{"compound": "Ta", "space_group": "Im-3m", "system": "interstitial B, under 1 bar each of B2H6 and H2, if no compound forms", "method": "RPBE on rescaled r2SCAN geometries", "remark": "the same calculation in r2SCAN missed its lab check on heats of solution; beyond the dilute limit, so only a formal value", "log10 of the solubility in B atoms per host atom (100 °C)": 6.3, "log10 of the solubility in B atoms per host atom (400 °C)": 5.9, "log10 of the solubility in B atoms per host atom (800 °C)": 5.9}
{"compound": "ZnEt2 adsorbed on bare Ge(111), with adatoms and rest atoms (2×2)", "system": "coverage 0.60 per nm², reacted: split into ZnC2H5 (on Ge) and C2H5 (on Ge), 1 Zn-C bond opened", "method": "HSE06-D3//r2SCAN+rVV10", "remark": "the same calculation in r2SCAN+rVV10 missed its lab check; other products may be lower", "reactive adsorption energy from the gas (negative if exothermic) [eV]": -2.23}
{"compound": "gaseous Ru(CH3C(O)CHC(CH2)O)(acac)2", "system": "acac: acetylacetonate", "method": "ωB97X-D3(BJ)", "dipole moment [D]": 1.13}
{"compound": "an O vacancy near the interface of amorphous Al2O3 on amorphous InGa3Zn2O8", "system": "2.3 Å into the amorphous InGa3Zn2O8 from interface 2, total charge 0, reaction: the O vacancy + H2 → 2 H on its cations", "method": "r2SCAN + harmonic transition-state theory", "remark": "one path at one site in one model; only one step of a longer route, starting from an intermediate; only H's modes are counted; no tunnelling; not checked against measurements", "kinetic isotope effect on the forward rate, hydrogen over deuterium (at 125 °C)": 2.1, "kinetic isotope effect on the forward rate, hydrogen over deuterium (at 400 °C)": 1.8, "kinetic isotope effect on the reverse rate, hydrogen over deuterium (at 125 °C)": 1.2, "kinetic isotope effect on the reverse rate, hydrogen over deuterium (at 400 °C)": 1.2}
{"compound": "monoclinic HfO₂", "space_group": "P2₁/c", "system": "nearest-neighbor La_Hf–Hᵢ pair, defect charge of 0", "method": "r2SCAN meta-GGA", "Bader charge of O (one atom 3.7 Å from the defect's centre) [e]": -1.30, "Bader charge of Hf (one atom 4.1 Å from the defect's centre) [e]": 2.64, "Bader charge of O (one atom 4.4 Å from the defect's centre) [e]": -1.34, "Bader charge of O (one atom 5.0 Å from the defect's centre) [e]": -1.34, "Bader charge of O (one atom 5.2 Å from the defect's centre) [e]": -1.29}
{"compound": "reduced-density amorphous InGaZnO₄ (ρ = 4.75 g cm⁻³)", "system": "O atom (bonded to 2 In and 1 Ga; 3.85 Å from the defect) at two interstitial H from a split H2 (charge 0; as one H on metal and a hydroxyl; the metals nearest to either H are Zn at 1.9 Å, In at 1.9 Å, Ga at 2.4 Å, In at 2.5 Å and Zn at 3.2 Å)", "method": "r2SCAN meta-GGA", "remark": "such values missed their lab check; a learned potential made the glass", "quadrupole coupling C_Q of ¹⁷O [MHz]": 4.73, "field-gradient asymmetry η": 0.66}
{"compound": "single H atom bound to the Al/Rh-terminated RhAl(110) slab already bearing 7.9 P adatoms per nm²", "system": "supercell area of 1.01 nm²", "method": "rev-vdW-DF2", "remark": "the surface itself rearranges; the layer rearranges into a lower form than its reference; the search may have missed a lower arrangement of the layer", "shortest bond from adsorbate H to surface P [Å]": 1.43}
{"compound": "bare wz-ZnO(10-10) slab", "system": "etch step *OH + *OH → *O + H2O(g) (H2O forming from OH and a neighbouring OH; once the site has reacted with 2 HBr), cell area 1.34 nm²", "method": "rev-vdW-DF2//r2SCAN+rVV10", "remark": "not checked against measurements; a higher saddle may lie on the way; includes a rearrangement after desorption; the initial surface may have a lower form", "overall barrier (largest rise from any state to a later one, desorption included) [eV]": 2.02}